formula	case	theory	remark	activation energy E$_a$ (reference: reactants adsorbed separately) [eV]
the reaction cyclo[C(CH2CH3)CH(O)CHCHCH]* + O* → cyclo[C(CHCH3)CH(O)CHCHCH]* + OH* on Rh(100)	-	r2SCAN+rVV10//rev-vdW-DF2	the same calculation in rev-vdW-DF2 missed its lab check	1.03
reaction Ru(cymene)(tmm)* + O* → Ru(CH2C(CH)CH2)(cymene)* + OH* on Ru(0001) precovered with 7.5 O per nm²	1.59 nm² cell, cymene: p-cymene, tmm: trimethylenemethane	rev-vdW-DF2	this method missed its lab check on clean surfaces' barriers	0.86